Task: estimate the r²SCAN+U result for Al7Cr7O48Sb8SnTl [C2, No. 5].
Answer: modulus of rigidity 109 GPa and E-modulus 282 GPa